Task: estimate the DFT-HSE06 result for FeP3O11(010) surface (space group C2/c) (outermost layer O (out of PO3), subsurface 2 O, 2 O (out of PO3), 2 P, half a layer of O, 2 O, PO (out of PO3), 2 O, 2 Fe, 2 O, 2 O, PO2 (out of PO3) and 2 P, from the bulk band edges).
Answer: ionization energy 11.06 eV

Task: estimate the DFT-HSE06 result for Se vacancy in LaBiOSe2 (space group P4/nmm) (site 2c at 0.25 0.25 0.81) (remark: further charges may be stable; By its imaginary polar vibration the perfect crystal would distort at 0 K, and these numbers are for the undistorted form).
Answer: transition level above valence band (+2/+1) 1.02 eV, transition level below conduction band (+2/+1) 0.00 eV, transition level above valence band (+1/0) 1.02 eV and transition level below conduction band (+1/0) 0.00 eV